1. α-cristobalite SiO2(101) with 4.9 single silanols per nm², surface O atom (bonded to H and Si, and to Hf of the adsorbate; level with the adsorbate-free surface's top heavy atom) beside the adsorbed product of the step O-HfCl3* + HCOOH → O-HfCl2(O2CH)* + HCl (earlier: HfCl4 binds at O-H and loses Cl as HCl), coverage 0.61 per nm²: HSE06 ΔSCF on r2SCAN+rVV10 geometries (remark: its lab check passed, but had no case like this; the product may have lower forms) O 1s core ionization energy (relative to the vacuum level of the surface with no adsorbate, calibrated using one experimental peak) 539.58 eV, oxygen 1s core-electron binding energy shift (ΔCEBE) from the same level in the substrate 1.63 eV
2. clean (0001) face of Al2O3 in the alpha phase, surface O atom (bonded to 5 Al; 2.2 Å below the adsorbate-free surface's top heavy atom; one of 2 alike) beside reacted SiF2 (split into Si (on O) and 2 × F (on Al)), adsorbed at an areal density of 0.73/nm²: HSE06 ΔSCF on r2SCAN+rVV10 geometries (remark: its lab check passed, but had no case like this; other products may be lower) O 1s core ionization energy (relative to the vacuum level of the surface with no adsorbate, calibrated using one experimental peak) 535.61 eV, oxygen 1s core-electron binding energy shift (ΔCEBE) from the same level in the substrate 0.37 eV